First-principles data

[r2SCAN] Au3Ge (Imm2): isotropic aggregate VP = 2.805 km/s, aggregate shear-wave velocity VS = 1.064 km/s, Debye temperature from elastic constants = 135.8 K